DFT results

Rb2InAlS4 (P2/m); GGA-PBEsol; harmonic mean of the directional hole effective masses 0.731 m0; shear modulus (VRH average) 27.61 GPa; VRH Young's modulus 70.46 GPa; polycrystalline Poisson's ratio ν (Hill average) 0.276; polycrystalline longitudinal sound velocity 4.741 km s⁻¹
CdMn₂SnO₆ (R3, rhombohedral); r²SCAN; harmonic mean of the directional hole effective masses 0.744 m0; maximum spin magnetic moment on a single atom 4.127 μB
SrZnB₂O₅ (C2, monoclinic); r²SCAN (remark: doubtful); harmonic mean of the directional hole effective masses 2.711 m0
PbHg₃TeSe₃ (Cm, monoclinic); GGA-PBEsol (remark: doubtful); harmonic mean of the directional hole effective masses 1.203 m0
SrCa₂Mg₆N₆ (P3̄1m, trigonal); r²SCAN; harmonic mean of the directional hole effective masses 0.572 m0; maximum phonon frequency at Γ (simulation cell) 551.8 cm⁻¹; mixing enthalpy with respect to P3̄m1 SrMg₂N₂ and P3̄m1 CaMg₂N₂ 9.283 meV per atom
Sr₂Cu₂HfSe₅ (C2/m, monoclinic); HLE16; harmonic mean of the directional hole effective masses 0.639 m0
SrSeF6 (C2/m); r²SCAN (remark: doubtful); harmonic mean of the directional hole effective masses 1.751 m0
titanium orthosilicate (I4̄m2, tetragonal); HSE (remark: doubtful); harmonic mean of the directional hole effective masses 1.573 m0